hexagonal strontium zinc tin silicide Sr2Zn2SnSi [No. 187]; hybrid DFT (HSE06); calculated bandgap 0.00 eV
tetragonal sodium gallium telluride NaGaTe2 [No. 140]; r2SCAN+rVV10; calculated bandgap 0.47 eV
rhombohedral PdGe2Te4 [No. 166]; hybrid DFT (HSE06); calculated bandgap 0.00 eV
hexagonal rubidium cadmium zinc phosphide Rb2CdZnP2 [No. 187]; r2SCAN+rVV10; calculated bandgap 0.50 eV
hexagonal Hf3Cu4Ga2 intermetallic [No. 189]; DFT (r2SCAN); calculated bandgap 0.00 eV
monoclinic neodymium copper oxide Nd4Cu2O7 [No. 12]; hybrid DFT (HSE06) (remark: 4f levels left out); calculated bandgap 3.21 eV
MoFe2Ni [I-4m2]; DFT (r2SCAN); calculated bandgap 0.00 eV
orthorhombic C6H8NNaO5 [No. 46]; hybrid DFT (HSE06); calculated bandgap 2.78 eV
triclinic C11H8N3NiS4 [No. 2]; hybrid DFT (HSE06); calculated bandgap 1.07 eV
orthorhombic RuSeS [No. 31]; hybrid DFT (HSE06); calculated bandgap 1.53 eV
tetragonal copper titanium antimonide Cu2TiSb [No. 123]; DFT (r2SCAN); calculated bandgap 0.00 eV
Sb8Se3S9 [P-1]; hybrid DFT (HSE06); calculated bandgap 1.68 eV
tetragonal Sr5Ag2Ga intermetallic [No. 140]; DFT (r2SCAN); calculated bandgap 0.00 eV
tetragonal scandium nickel boride Sc4NiB14 [No. 128]; DFT (r2SCAN); calculated bandgap 0.00 eV
triclinic actinium iron chloride AcFe2Cl8 [No. 2]; hybrid DFT (HSE06); calculated bandgap 1.45 eV
tetragonal MgScON [No. 123]; hybrid DFT (HSE06); calculated bandgap 2.01 eV
tetragonal cesium potassium silver fluoride Cs2KAg2F7 [No. 139]; hybrid DFT (HSE06); calculated bandgap 0.00 eV
orthorhombic aluminum vanadium oxide AlVO3 [No. 62]; hybrid DFT (HSE06); calculated bandgap 3.21 eV
tetragonal rubidium iron selenide Rb4FeSe4 [No. 137]; r2SCAN+rVV10; calculated bandgap 0.00 eV
monoclinic barium yttrium uranium oxide Ba3YU2O9 [No. 8]; hybrid DFT (HSE06); calculated bandgap 2.21 eV
monoclinic calcium copper ruthenium oxide Ca2CuRuO6 [No. 5]; hybrid DFT (HSE06); calculated bandgap 0.91 eV
MgCd2P2 [P-3m1]; DFT (r2SCAN); calculated bandgap 0.73 eV
Zr2SeS2 [C2/m]; hybrid DFT (HSE06); calculated bandgap 0.00 eV
rhombohedral Cs2Ba(SeO3)2 [No. 166]; hybrid DFT (HSE06); calculated bandgap 5.59 eV
monoclinic Sc2Mn3Ir intermetallic [No. 12]; DFT (r2SCAN); calculated bandgap 0.00 eV
triclinic lithium technetium bromide LiTc2Br8 [No. 1]; hybrid DFT (HSE06); calculated bandgap 1.22 eV
monoclinic LaRhBi2 intermetallic [No. 15]; hybrid DFT (HSE06); calculated bandgap 0.00 eV
monoclinic sodium lead nickel fluoride Na2PbNiF6 [No. 12]; hybrid DFT (HSE06); calculated bandgap 5.52 eV
monoclinic cesium iron oxide Cs3FeO3 [No. 14]; r2SCAN+U; calculated bandgap 2.73 eV
monoclinic sodium yttrium uranium telluride Na3Y2UTe6 [No. 12]; hybrid DFT (HSE06); calculated bandgap 1.35 eV
orthorhombic cesium rubidium silver antimonide CsRbAgSb [No. 40]; hybrid DFT (HSE06); calculated bandgap 1.82 eV
Suzuki-phase Na6MgBr8; hybrid DFT (HSE06); calculated bandgap 5.55 eV